DFT results

Compound & Space group & Case & Functional & Bulk elastic modulus [GPa] \\
\hline
NiPdSi & P4/nmm & - & r²SCAN & 201 \\
CdNa2S4Si & I-42m & - & PET-MAD-S 1.6 (machine-learned potential) & 42 \\
FrK2NbO4 & I-42m & - & PBEsol & 32 \\
Pb4Mg2Se5Te & P-3m1 & - & PBEsol & 55 \\
LuCrB4 & Cmmm & - & PET-OMat-S (machine-learned potential) & 218 \\
BHf4N3 & Pm-3m & - & SevenNet-0 (machine-learned potential) & 282 \\
K2MgSSe3Zr & C2/m & 50% unlike-species pairs, C2/m ordering & PET-OMat-S (machine-learned potential) & 39 \\
Fe3Pt4Ga & Pmmm & - & PET-OMat-S (machine-learned potential) & 194 \\